DFT results

DFT-HSE06 gives the (100) surface of LaPd2GaGe [P4/nmm] (6.5 Å film) a calculated E_g of 0.00 eV.
DFT-HSE06 gives Co4V2Si3Ge [Amm2] (remark: doubtful: the cells may be in different spin or electronic states, so their differences needn't come from the stated change) a magnetization M of 0.61 Bohr magnetons per atom.
MGGAC gives a Mg3IrGa3Ge2(10-10) slab [P-62m, #189] (5.9 Å film) (remark: doubtful) an electron work function of 4.40 eV.
DFT (LDA) predicts that VPd3Cu2 [P4/mmm, #123] (remark: doubtful: it includes the strain energy of another functional's geometry) has a heat of formation of -0.14 eV/atom.